Calculated properties

Calculations on the (1 0 0) surface plane of copper (Cu) (Fm-3m) (16.1 Å slab, relaxed in the 1×1 cell, cut between atomic planes 1.79 Å apart, for the Cu atom 1.73 Å below the outermost atom) with r²SCAN yield an atomic displacement along the outward surface normal from the bulk-truncated position of 0.01 Å, an in-plane displacement from the bulk position of 0.00 Å, a Bader effective charge Q of 0.02 e and a d_min(Cu-Cu) of 2.488 Å.
With PBEsol, we obtain for the ledge along [001] on the (110)-oriented surface of molybdenum (Mo) (Im-3m) (unreconstructed, one layer high, from the vicinal (750) surface with terraces 13.3 Å wide, mean over the Mo atoms with 10 neighbours within 3.25 Å) an outward displacement from the bulk position normal to the vicinal surface of -0.08 Å, a mean bond strain with respect to the bulk crystal of -1.2 % and an occupied d-band center relative to the Fermi level of -2.36 eV.
With PBEsol, we obtain for the non-close-packed step running along [11-2] on the (111) surface of cobalt disilicide (CoSi2) (fluorite structure, unreconstructed, terrace ending in a whole Si-Co-Si layer, one layer high, from the vicinal (153) surface with terraces 5.6 Å wide, third lowest-energy edge termination in PBEsol at midway chemical potentials, whose least coordinated atom is Co with 4 neighbours, with 1 fewer Si atom per period than the crystal and its terraces would have, for the Co atom with 7 neighbours within 2.76 Å) an outward displacement from the bulk position normal to the vicinal surface of 0.07 Å, a mean bond strain with respect to the bulk crystal of 0.2 % and an occupied d-band center relative to the Fermi level of -2.18 eV.
Calculations on the non-close-packed step running along [11-2] on the (111) surface of nickel disilicide (NiSi2) (fluorite structure, unreconstructed, terrace ending in a whole Si-Ni-Si layer, one layer high, from the vicinal (132) surface with terraces 7.6 Å wide, third lowest-energy edge termination in PBEsol at midway chemical potentials, whose least coordinated atom is Ni with 4 neighbours, with 1 fewer Si atom per period than the crystal and its terraces would have, mean over the Si atoms with 6 neighbours within 2.80 Å) with PBEsol yield an outward displacement from the bulk position normal to the vicinal surface of -0.12 Å and a mean bond strain with respect to the bulk crystal of -1.6 %.
Calculations on the open step along [11-2] on the N-terminated (111) surface of titanium nitride (TiN) (Fm-3m) (unreconstructed, one layer high, from the vicinal (375) surface with terraces 7.4 Å wide, second lowest-energy edge termination in PBEsol at midway chemical potentials, whose least coordinated atom is N with 2 neighbours, stoichiometric, for the N atom with 2 neighbours within 2.53 Å) with PBEsol yield an outward displacement from the bulk position normal to the vicinal surface of -0.19 Å and a mean bond strain with respect to the bulk crystal of -14.9 %.
With PBEsol, we obtain for the ledge along [1-10] on the (110)-oriented surface of nickel monoaluminide (NiAl) (Pm-3m) (unreconstructed, one layer high, from the vicinal (2 2 -1) surface with terraces 5.7 Å wide, lowest-energy edge termination in PBEsol at midway chemical potentials, whose least coordinated atom is Al with 7 neighbours, with 0.5 more Al atoms per period than the crystal and its terraces would have, for the Ni atom with 11 neighbours within 2.98 Å) an outward displacement from the bulk position normal to the vicinal surface of -0.04 Å, a mean bond strain with respect to the bulk crystal of -0.9 % and an occupied d-band center relative to the Fermi level of -2.21 eV.
With PBEsol, we obtain for the ledge along [010] on the (100)-oriented surface of rhodium metal (Rh) (Fm-3m) (unreconstructed, one layer high, from the vicinal (401) surface with terraces 7.5 Å wide, mean over the Rh atoms with 8 neighbours within 3.20 Å) an outward displacement from the bulk position normal to the vicinal surface of -0.10 Å, a mean bond strain with respect to the bulk crystal of -1.4 % and an occupied d-band center relative to the Fermi level of -2.45 eV.
With PBEsol, we obtain for the densely packed step exposing a triangular microfacet (step B) on the (111) facet of aluminum (Al) (Fm-3m) (unreconstructed, one layer high, from the vicinal (221) surface with terraces 8.2 Å wide, for the Al atom with 7 neighbours within 3.41 Å) an outward displacement from the bulk position normal to the vicinal surface of -0.08 Å and a mean bond strain with respect to the bulk crystal of -1.2 %.
Calculations on the non-close-packed step running along [1-100] on the (0001) surface of ruthenium (Ru) (P6_3/mmc) (unreconstructed, one layer high, from the vicinal (11-26) surface with terraces 4.0 Å wide, mean of two alternating steps, mean over the Ru atoms with 10 neighbours within 3.15 Å) with PBEsol yield an outward displacement from the bulk position normal to the vicinal surface of -0.01 Å, a mean bond strain with respect to the bulk crystal of -0.8 % and an occupied d-band center relative to the Fermi level of -2.96 eV.
Calculations on a step running parallel to [011] on Al-terminated (100) terraces of ruthenium aluminide (RuAl) (Pm-3m) (unreconstructed, one layer high, from the vicinal (5 -1 1) surface with terraces 10.5 Å wide, lowest-energy edge termination in PBEsol at midway chemical potentials, whose least coordinated atom is Al with 6 neighbours, stoichiometric, mean over the Ru atoms with 13 neighbours within 3.09 Å) with PBEsol yield an outward displacement from the bulk position normal to the vicinal surface of 0.05 Å, a mean bond strain with respect to the bulk crystal of -0.5 % and an occupied d-band center relative to the Fermi level of -2.30 eV.